Computed values

IrAgS$_2$ (R$\bar{3}$m) | HSE06 | crystal density 8.594 g/cm³ | average nearest-neighbour interatomic distance 2.503 Å | cell length a 3.540 Å | cell length c 19.45 Å | mean bond length between the Ag site and its 6 nearest neighbours 2.878 Å